First-principles data

formula; symmetry; method; modulus of rigidity [GPa]; tensile modulus [GPa]
Mn₄Ir₇Ge₆; #229; r2SCAN; 86; 225
Ni₆SiAs; #123; r2SCAN; 95; 250
ThTa₂O₇; #12; r2SCAN; 58; 158
Sc₃N₂; #166; r2SCAN; 59; 152
ScTi₃N₄; #166; PBEsol; 197; 477
Sr₂Rh₁₂Si₇; #174; r2SCAN; 77; 203
MgCr₂Te₄; #227; r2SCAN; 23; 59
W₃Ni₂N; #213; r2SCAN; 170; 435
n = 3 Ruddlesden-Popper Ca₄Ti₃O₁₀; -; r2SCAN+U+rVV10; 91; 232
Nd₂(CN₂)₃; #12; r2SCAN+rVV10; 36; 98
YZnSn; #194; r2SCAN+rVV10; 34; 86
B2S2O9; C2; r2SCAN+rVV10; 42; 94